Simulation summary

HfTa₂Nb₃N₆ in P6̄m2, #187, neutral Hf on the Ta site (HfTa), 48-atom cell / HSEsol / DOS within ~0.4 eV of EF 0.156 states/eV per atom
La₂Te₅ in P2₁/m, #11, Se on the Te site (SeTe) (site 5 of 5), 1 in 20 / rVV10 (remark: doubtful: it relaxed to a cell whose proportions differ from the given one's by over 8%) / DOS within ~0.4 eV of EF 0.272 states/eV per atom
MgY₂Sn₉ in P4/mmm, #123 / DFT (r2SCAN) / DOS within ~0.4 eV of EF 0.452 states/eV per atom
ZrPdAs in P31m, #157, Ti on the Zr site (TiZr), 1 in 9 / hybrid DFT (HSE06) / DOS within ~0.4 eV of EF 0.485 states/eV per atom
Ti₂Pt₂S₃Se₅ in Pm, #6, neutral Pt vacancy (VPt) (site 2 of 2), 24-atom cell / r²SCAN+D3(BJ)-ATM+SOC / DOS within ~0.4 eV of EF 0.313 states/eV per atom
CaYAuAg in F4̄3m, #216, Cd on the Au site (CdAu), 1 in 8 / DFT-PBEsol / DOS within ~0.4 eV of EF 0.663 states/eV per atom
Co₂Ni₃Si₁₀ in I4/mmm, #139, Sb on the Si site (SbSi) (site 3 of 3), 5% Sb / DFT-PBEsol / DOS within ~0.4 eV of EF 0.208 states/eV per atom
Hf₂IrNi₃Si₄ in P4̄m2, #115, Al on the Ni site (AlNi) (8-fold site), 1 in 12 / r²SCAN+rVV10 / DOS within ~0.4 eV of EF 0.324 states/eV per atom
Cr₅Ir in P4/mmm, #123, Ni on the Ir site (NiIr), 1 in 4 / DFT (r2SCAN) (remark: doubtful) / DOS within ~0.4 eV of EF 0.546 states/eV per atom / spin polarization around the Fermi energy 70.34 % / net spin magnetization integrated over the cell 13.16 μB / maximum site-projected spin moment 2.688 μB
Sc5Ir3 in P63/mcm / MS-B86bl / DOS within ~0.4 eV of EF 0.751 states/eV per atom
MoP in P3m1, #156, Fe on the Mo site (FeMo), 1 in 18 / DFT (r2SCAN) / DOS within ~0.4 eV of EF 0.387 states/eV per atom / spin polarization around the Fermi energy -3.68 % / net spin magnetization integrated over the cell 1.828 μB / maximum site-projected spin moment 2.342 μB
Cr in Im3̄m, #229, Co at a substitutional site (CoCr), 3.12% Co / DFT (r2SCAN) (remark: doubtful) / DOS within ~0.4 eV of EF 0.241 states/eV per atom / spin polarization around the Fermi energy 45.43 % / net spin magnetization integrated over the cell 3.828 μB / maximum site-projected spin moment 2.770 μB
Ag₄Zn₂Ga₅ in C2/m, #12 / MS-PBEl / DOS within ~0.4 eV of EF 0.303 states/eV per atom
Ta2NbMoCo12 in C2, neutral Co vacancy (site 1 of 6), 32-atom cell / DFT (r2SCAN) / DOS within ~0.4 eV of EF 0.882 states/eV per atom
Y₃Ga₂Ge₂ in C2/m, #12 / HSEsol / DOS within ~0.4 eV of EF 0.408 states/eV per atom
Zr₅C₄N in C2/m, #12, neutral Zr vacancy (VZr) (site 3 of 3), 30-atom cell / SOGGA / DOS within ~0.4 eV of EF 0.286 states/eV per atom